TiTa2C2 (titanium tantalum carbide) in R-3m, #166 was studied in r²SCAN, where its strain at the best match to AlN(0001) that keeps its symmetry equals 0.1 %, its smallest cell that fits AlN(0001) within 2% equals 8 Å², its strain at the best simple match to AlN(0001) that keeps its symmetry equals 0.1 % and its strain at the best simple match to AlN(0001) equals 0.1 %.

zeta-phase Ta4C3 was studied in r²SCAN, where its strain at the best match to AlN(0001) that keeps its symmetry equals 0.9 %, its smallest cell that fits AlN(0001) within 2% equals 8 Å², its strain at the best simple match to AlN(0001) that keeps its symmetry equals 0.9 % and its strain at the best simple match to AlN(0001) equals 0.9 %.